Formula  Symmetry  System  Method  Lowest zone-center optical phonon frequency (MLIP, imaginary shown as negative) [cm^-1]  Highest zone-centre mode wavenumber from an ML force field neglecting LO/TO splitting [cm^-1]  Lowest vibrational wavenumber among modes that double the unit cell (machine-learned force field, negative when imaginary) [cm^-1]  MLIP minimum phonon frequency ω_min (negative if imaginary, otherwise 0) [cm^-1]  MLIP maximum phonon frequency [cm^-1]  MLIP-predicted mean phonon wavenumber [cm^-1]
BaFeSi2O6  C2/c  element: Fe  PET-OMat, harmonic, on a structure that the potential relaxed and DFT didn't  29  987  21  0  1085  416